| Formula | Method | Shortest interfacial B–Rh bond, adsorbate B to surface Rh [Å] | d(B–Cl) in the adsorbate [Å] |
|---|---|---|---|
| BCl adsorbed on the Rh (111) facet | rev-vdW-DF2 | 2.08 | 1.74 |